First-principles data

crystal; case; theory; remark; result
thermal ALD of NiSi on Ni/Si-terminated NiSi(111) from Ni(iPr-amd)2, then SiH3CH3; doses: 10 Pa for 2 s then 100 Pa for 10 s, with 5 s purges, iPr-amd: N,N'-diisopropylacetamidinate; a mean-field microkinetic model on rev-vdW-DF2 (worse than guessing on published processes); "this model missed its lab check; growth from the precursor alone may be false; the precursor already loosens a ligand as it lands; the model has no sink for the precursor's carbon, so any that stays limits growth; no growth of NiSi, with solid C favoured; that may be false, as this functional puts deposition too far uphill"; "net Ni growth per cycle (400 °C) 0.00 atoms/nm²; net Si growth per cycle (400 °C) 0.00 atoms/nm²"
Ni(tmeda)Cl2/Si3H8 thermal ALD of NiSi2 on Si-terminated NiSi2(111); doses: 10 Pa for 2 s then 100 Pa for 10 s, with 5 s purges, tmeda: tetramethylethylenediamine; a mean-field microkinetic model on r2SCAN+rVV10//rev-vdW-DF2 (worse than guessing on published processes); "this model missed its lab check; growth from the precursor alone may be false; the model has no sink for the precursor's carbon, so any that stays limits growth; some by-products' volatility is assumed; the precursor may be bound too weakly, as this method favours another spin; saturation is unsure, as dense layers rebuild the surface; self-limited growth"; "net Ni growth per cycle (200 °C) 0.52 atoms/nm²; net Si growth per cycle (200 °C) 1.0 atoms/nm²"
thermal ALD of Ni2Si on Ni-terminated δ-Ni2Si(100) (axes b < a < c) from Ni(tmeda)Cl2, then SiCl4, then H2; doses: 10 Pa for 2 s then 100 Pa for 10 s then 100 Pa for 10 s, with 5 s purges, tmeda: tetramethylethylenediamine; a mean-field microkinetic model on r2SCAN+rVV10//rev-vdW-DF2 (worse than guessing on published processes); "this model missed its lab check; growth from the precursor alone may be false; the model has no sink for the precursor's carbon, so any that stays limits growth; the precursor may be bound too weakly, as this method favours another spin; self-limited growth"; "net Ni growth per cycle (100 °C) 0.90 atoms/nm²; net Si growth per cycle (100 °C) 0.44 atoms/nm²; net Ni growth per cycle (200 °C) 2.3 atoms/nm²; net Si growth per cycle (200 °C) 0.90 atoms/nm²"